Task: estimate the r2SCAN+U result for F<sub>9</sub>Mn<sub>2</sub>Tl<sub>3</sub>Zn (P-3m1).
Answer: volume 14.8 Å³/atom

Q: What does r2SCAN give for Ba<sub>5</sub>InPt<sub>2</sub> (I4/mcm)?
A: The net spin moment (with spin-orbit coupling) is 0.40 μB per formula unit.

Q: What does r2SCAN give for AgF<sub>4</sub>Na (I4/mcm)?
A: The bulk over shear modulus is 1.86, the longitudinal sound speed is 4.08 km/s, the transverse sound speed is 2.28 km/s, the mean sound speed is 2.54 km/s, the Debye temperature is 320 K and the minimum lattice thermal conductivity is 0.86 W/(m K).

Task: estimate the HSE06 result for Li<sub>2</sub>O<sub>8</sub>TiV<sub>3</sub> (R-3m).
Answer: calculated band gap 0.65 eV

Q: What does r2SCAN give for ErPPd (Pnma)?
A: The reflectance (450 nm) is 45 %, the reflectance (550 nm) is 46 %, the reflectance (633 nm) is 45 % and the reflectance (650 nm) is 45 %.

Q: What does r2SCAN give for AuNb<sub>2</sub>Ti (P4mm)?
A: The states at the Fermi level is 0.89 per eV per atom.

Q: What does r2SCAN+rVV10 give for Cl<sub>2</sub>LaRbTe (Cmcm)?
A: The electron density of states mass is 1.2 m_e, the effective density of conduction states at 300 K is 3.4e+19 per cm³, the distance to the next conduction band is 1.54 eV, the hole mass is 8.9 m_e, the hole density of states mass is 16 m_e and the effective density of valence states at 300 K is 1.6e+21 per cm³.

Q: What does r2SCAN+rVV10 shifted to the HSE06 gap give for Ag<sub>2</sub>K<sub>2</sub>PuSe<sub>4</sub> (C2/m)?
A: The refractive index at long wavelengths is 2.78, the electronic permittivity is 7.71, the refractive index at 589 nm is 2.49, the birefringence at long wavelengths is 0.539, the birefringence at 589 nm is 0.186 and the onset of direct absorption at 1 per μm is 1.15 eV.

Q: What does r2SCAN+U shifted to the HSE06 gap give for σ-Ni<sub>2</sub>O<sub>7</sub>P<sub>2</sub> (P2<sub>1</sub>/c)?
A: The refractive index at 589 nm (at 8° from a) is 1.75, the refractive index at 589 nm (nearly perpendicular to the ab plane) is 1.76 and the refractive index at 589 nm (along b) is 1.76.

Q: What does r2SCAN give for Cu<sub>5</sub>Ni<sub>5</sub>Y<sub>2</sub> (Pmmm)?
A: The energy of formation is -0.25 eV/atom.

Q: What does r2SCAN+rVV10 give for Na3La2TmTe6 (C2/m)?
A: The distance to the next valence band is 0.00 eV.

Q: What does r2SCAN give for La<sub>3</sub>Si<sub>5</sub> (Cmcm)?
A: The nearest neighbours (Si–Si) is 2.48 Å and the nearest neighbours (La–Si) is 3.05 Å.

Task: estimate the r2SCAN result for BaLa2In2 (P4/mbm).
Answer: calculated band gap 0.00 eV

Task: estimate the r2SCAN result for Ga<sub>3</sub>NiSn<sub>2</sub>Y<sub>3</sub> (P-62m).
Answer: unscreened plasma energy of free electrons 3.56 eV, least unscreened plasma energy over polarisations 3.33 eV, lowest plasmon 14.13 eV, sunlight absorbed by an opaque piece 46 %, daylight through a 10 nm film 19 % and width of hyperbolic range 0.00 eV

Task: estimate the r2SCAN result for CuNi<sub>4</sub>Se<sub>8</sub> (F-43m).
Answer: net moment 0.02 μB/atom

Task: estimate the r2SCAN result for 193Ir Mössbauer spectroscopy of Ir<sub>5</sub>MnRu<sub>2</sub> (I4/mmm).
Answer: mean isomer shift against Ir metal 0.55 mm/s

Q: What does r2SCAN give for BaO<sub>8</sub>P<sub>2</sub>Rh (C2/m)?
A: The net moment is 0.08 μB/atom.

Task: estimate the r2SCAN+rVV10 result for IrSF (R3m).
Answer: energy above hull 31 meV/atom, cohesive energy 4.82 eV/atom, density 8.55 g/cm³ and formation energy with spin-orbit coupling -0.956 eV/atom

Q: What does r2SCAN give for BiCmS<sub>3</sub> (Pnma)?
A: The net moment is 0.00 μB per formula unit.

Task: estimate the r2SCAN+rVV10 result for CaCl<sub>9</sub>Ge<sub>2</sub>Rb<sub>3</sub> (P-3m1).
Answer: mean Bader charge (Rb) 0.90 e, mean Bader charge (Ca) 1.56 e, mean Bader charge (Ge) 1.20 e and mean Bader charge (Cl) -0.74 e

Task: estimate the r2SCAN+U result for InO<sub>5</sub>PV (P-1).
Answer: quadrupole coupling size (V) 10.4 MHz, highest NQR line (V) 2.24 MHz, field gradient Vzz (P) -0.46 ×10²¹ V/m² and field gradient's asymmetry (P) 0.90

Q: What does r2SCAN+rVV10 give for GeNiOPo (P4/nmm)?
A: The volume is 18.8 Å³/atom.

Q: What does r2SCAN give for Sc12C5O (C2/m)?
A: The electrons per atom (filled shells, Sc 3d) is 1.7, the band centre from the Fermi level (filled shells, Sc 3d) is -1.92 eV, the electrons per atom (filled shells, C 2p) is 3.5, the band centre from the Fermi level (filled shells, C 2p) is -2.47 eV, the electrons per atom (filled shells, O 2p) is 5.0 and the band centre from the Fermi level (filled shells, O 2p) is -6.18 eV.

Q: What does r2SCAN+rVV10 give for Ba<sub>3</sub>S<sub>9</sub>U<sub>2</sub>V (P-3m1)?
A: The largest spin moment within a sphere is 1.95 μB.